Computed values

compound  symmetry  case  theory  surface energy of the lowest termination of (100) at the La-rich limit [J/m²]  work function of the lowest termination of (100) at the La-rich limit [eV]
lanthanum boride (LaB6)  Pm-3m, #221  face: (1 0 0), rich: La  r²SCAN  1.04  2.05